Q: What does PET-MAD-S 1.6 (machine-learned potential) give for B20 cobalt monosilicide (#198) (-1% (001) biaxial strain)?
A: The E_strain is 2.640 meV/atom and the mean in-plane stress σ∥ (positive = tensile) is -4.168 GPa.

Task: estimate the Stillinger-Weber (force field) result for Cd3 S2 Te1 (#36) (under uniaxial strain of +3.6% in the [100] direction, other dimensions fixed).
Answer: E_strain 10.52 meV/atom and stress along the uniaxial loading direction (positive for tension) 3.307 GPa

Q: What does r2SCAN give for a free-standing 2D crystal of Pt1 S4 Se2 Sn2 (in-plane strain: +0.8%, biaxial)?
A: The E_strain is 1.557 meV/atom and the average in-plane stress σ2D (+ tensile, − compressive) is 0.780 N/m.

Task: estimate the PET-OMat-S+D3(BJ) (machine-learned potential) result for SnSi7C8 (R3m) (-1% biaxial strain in the (0001) plane).
Answer: E_strain 3.732 meV/atom and mean in-plane stress σ∥ (positive = tensile) -5.502 GPa

Q: What does r2SCAN+D3(BJ) give for Se (P3121) (-1% biaxial strain in the (0001) plane) (remark: doubtful: it relaxed to a cell whose proportions differ from the given one's by over 8%)?
A: The E_strain is 0.635 meV/atom and the mean in-plane stress σ∥ (positive = tensile) is -0.214 GPa.

Q: What does MACE-MPA-0+D3(BJ) (machine-learned potential) give for Cd4 Se4 Te1 Zn1 (#160) (uniaxial strain ε = -2% along [0001])?
A: The E_strain is 1.994 meV/atom and the stress along the uniaxial loading direction (positive for tension) is -1.086 GPa.

Q: What does PET-OMAD-S (machine-learned potential) give for La-123 (#47) (+3% (001) biaxial strain)?
A: The E_strain is 17.01 meV/atom and the mean in-plane stress σ∥ (positive = tensile) is 5.728 GPa.

Task: estimate the CHGNet 0.3.0 (machine-learned potential) result for nickel chromate (#63) (uniaxial strain ε = -1% along [100]).
Answer: E_strain 0.338 meV/atom and stress along the uniaxial loading direction (positive for tension) -0.890 GPa